Computed values

| formula | symmetry | theory | remark | result |
|---|---|---|---|---|
| Au2 In5 Zr4 | P2/m | r²SCAN | metallic, and in good metals electrons carry most of the heat | B/G ratio 1.95; longitudinal acoustic velocity 4.30 km s⁻¹; transverse elastic wave velocity vt 2.37 km s⁻¹; mean sound speed 2.65 km s⁻¹; ΘD 284 K; minimum lattice thermal conductivity κ_min 0.65 W m⁻¹ K⁻¹ |
| Ag2 Br6 Cu1 Pd1 | P1 | HSE06 | - | theoretical band gap Eg 1.41 eV |
| C11H11FN2O | P21 | HSE06 | - | theoretical band gap Eg 4.97 eV |
| MnP3O9 | Cc | r2SCAN+U | - | me* 18.00 m0 |
| Ag1 Al1 Ba2 Zn6 | C2/m | r²SCAN | - | stiffness matrix element C44 38.5 GPa; stiffness matrix element C55 22.4 GPa; stiffness matrix element C66 33.4 GPa; stiffness matrix element C15 7.6 GPa; stiffness matrix element C25 -7.8 GPa; stiffness matrix element C35 13.7 GPa |
| P2 S6 Sn1 | R3 | r2SCAN+rVV10 | - | E(VB) − E(VB−1) 0.02 eV |
| Ag2 Br3 Rb1 | Cmcm | r2SCAN+rVV10 shifted to the HSE06 gap | - | direct absorption edge (α = 1 μm⁻¹) 3.27 eV; theoretical excess of the optical onset over the energy gap 0.09 eV; direct absorption edge (α = 10 μm⁻¹) 4.19 eV; absorption coefficient at 589 nm from direct transitions 0.00 per μm; ideal solar cell efficiency for a 0.5 μm thick absorber with direct absorption only 2.3 % |
| C10H7Cu3I2N2S | C2/m | r2SCAN+rVV10 | - | electron effective mass parallel to the layers 4.1 m0; density of states effective mass for electrons 5.2 m0; effective density of states in the conduction band at 300 K 2.9e+20 per cm³; splitting between the lowest and second-lowest conduction bands 0.02 eV; hole effective mass mp* 2.3 m0; in-plane effective mass of holes 1.6 m0 |